Calculated properties

orthorhombic Rh<sub>3</sub>Si<sub>2</sub>Y in Cccm, No. 66 was studied in r2SCAN+rVV10, where its volume equals 15.6 Å³ per atom.